Simulation summary

dehydrated amorphous SiO2 with strained, exposed Si sites and 1.4 free OH/nm², C atom (bonded to 3 H and C; one of 4 alike) of intact adsorbed SiH3(NiPr2), areal coverage of 0.69 per square nanometer / r2SCAN+rVV10 (remark: one small patch, and a learned potential made the glass; the surface is metastable, as it has a lower form; at best metastable, as a reacted form is lower) / shortest bond length C-H: 1.08 Å / longest bond length C-H: 1.09 Å / bond length C-C: 1.52 Å / height above the adsorbate-free surface's top heavy atom: -0.3 Å
an isolated pair of neutral F and W atoms, lowest electronic state found, relative to the separate atoms / scalar-relativistic r2SCAN (remark: not checked against measurements; lacks spin-orbit coupling, which matters here) / interaction energy (1.4 Å apart): 1.873 eV / interaction energy (1.5 Å apart): -1.531 eV / interaction energy (1.6 Å apart): -3.550 eV
the gas-phase dissociative electron attachment e⁻ + GaH2Me → GaHMe + H⁻ / CCSD(T)//ωB97X-D3(BJ) (remark: not checked against measurements) / thermochemical threshold energy at 0 K: 2.73 eV
divanadium nitride (space group P-31m, no. 162), Al impurity, element-rich limits at μi = μi(pure element) or where a vacancy formation energy reaches zero, other compounds neglected / r2SCAN meta-GGA (remark: this method missed its lab check) / equilibrium activation energy of diffusion by V vacancies, from its most stable site (V-rich): 5.25 eV / equilibrium activation energy of diffusion by V vacancies, from its most stable site (N-rich): 3.61 eV
β-trisilicon tetranitride, (H_i–C_Si) defect complex, charge -1, atom: N with 1 C at 1.54 Å and 2 Si at 1.75 to 1.76 Å, 1.5 Å from the defect / r2SCAN ΔSCF (remark: such values missed their lab check) / core-level N 1s binding-energy shift (relative to the same site in the perfect crystal): -0.18 eV / core-level N 1s binding-energy shift (relative to the mean over N's sites in the perfect crystal): -0.08 eV / initial-state part of the N 1s shift (relative to the same site in the perfect crystal): 0.00 eV / final-state (screening) part of the N 1s shift (relative to the same site in the perfect crystal): -0.18 eV
CHCHO_ads on cobalt (0001) / rev-vdW-DF2 / net Bader charge on the adsorbate: -0.91 e / work function change on adsorption (one adsorbate per 0.85 nm²): -0.38 eV / highest harmonic wavenumber of the adsorbate: 3009 cm-1
a 2-atom Ag cluster on bare TiN(100), lowest heaped or upright form / r2SCAN+rVV10 / shortest Ag-Ag distance within the cluster: 2.53 Å / shortest distance to a surface N atom: 2.18 Å / net Bader charge on the cluster: -0.19 e / net Hirshfeld spin moment on the cluster: 0.0 μB / adhesion energy against the free cluster frozen in this shape (positive if bound): 1.44 eV
Ru(C2H5)Cp(CO)2 adsorbed on Ru(0001) precovered with 3.8 NH per nm², 1.59 nm² of surface per periodic cell / rev-vdW-DF2 / shortest bond from adsorbate Ru to surface Ru: 2.78 Å / shortest bond from adsorbate C to surface Ru: 2.01 Å / shortest bond from adsorbate O to surface Ru: 2.22 Å / longest Ru-C bond length within the adsorbate: 2.32 Å / longest C-C bond length within the adsorbate: 1.52 Å / longest C-O bond length within the adsorbate: 1.27 Å
β-gallia (space group C2/m, no. 12), (H_i–Vac_O) defect complex, O site with 3 Ga ligands, mean bond length 1.91 Å, net spin moment 1 μB when the charge is +2 and 0 μB when it is +1, metastable geometry at charge +1 / HISS (remark: one charge is never the lowest (negative U); the pair isn't bound at some charges; the host also self-traps holes; such values missed their lab check) / emission width at 0 K (hole capture at charge +1): 0.54 eV
Al2O3/Mo(110) interface with a thin melt-quenched Al2O3 layer on bcc Mo, layer loading 49 atoms per square nanometre, mean of 2 model structures, 112 Å² cell in plane / PBEsol + Boltzmann transport (remark: the same calculation in r2SCAN missed its lab check; a learned potential made the layer) / diffuseness 1 - p of electron scattering (share of drift momentum lost, 0 if specular): 0.647 / added resistivity times thickness per surface of a thick film (averaged over current directions): 6.63 μΩ cm nm / added resistivity times thickness per surface of a thick film (current along [001]): 7.32 μΩ cm nm / added resistivity times thickness per surface of a thick film (current along [1-10]): 5.94 μΩ cm nm
an isolated pair of neutral Li and Sc atoms, lowest electronic state found, spin-unrestricted / scalar-relativistic MP2 (remark: unlike r2SCAN's) / net number of unpaired spins (0.15 Å apart): 2
gas-phase ion-pair formation e⁻ + InCl2(NEtMe) → InCl(NEtMe)⁺ (rearranged) + Cl⁻ + e⁻ / ωB97M-V//ωB97X-D3(BJ) (remark: not checked against measurements) / thermochemical threshold energy at 0 K: 7.17 eV
Si(100)-(2×1) surface with every surface dimer terminated by one H per atom, etch step Cl2(g) → Cl (on a further Si and a further Si) + Cl (on a further Si), with the surface's Si-Si parted (the first reaction of Cl2 near the Si-Si back bond of (*Si)SiCl3; once the site has reacted with 2 HCl), simulation cell with a 1.18 nm² cross-section parallel to the surface / HSE06-D3(BJ)//r2SCAN+rVV10 (remark: not checked against measurements) / adsorption energy before reaction (negative if bound): -0.28 eV / reaction energy (from the separated reactants to the product): -0.67 eV
sapphire (aluminium oxide), (Vac_O–C_Al) defect complex, charge 0, spin 1/2, about C1 symmetry, nucleus: Al with 6 O at 1.81 to 2.03 Å, 2.4 Å from the atom with the most spin / r2SCAN on HSE06 geometries (remark: this charge is never the stable one) / quadrupole coupling eQVzz/h of ²⁷Al: -3.40 MHz / net spin on the atom (in its Voronoi cell): 0.004 electrons
gas-phase ion-pair formation e⁻ + SiH2=NH → SiHNH⁺ (rearranged) + H⁻ + e⁻, parent molecule: silanimine / CCSD(T)//ωB97X-D3(BJ) (remark: not checked against measurements) / thermochemical threshold energy at 0 K: 8.75 eV
layered hexagonal (held flat) AlN with B on 25% of the cation sites, with the dopants confined to every second basal plane, stress-free, Al36B12N48 cell / r2SCAN+rVV10 (remark: not checked against measurements) / energy relative to the wurtzite phase: 323.6 meV per formula unit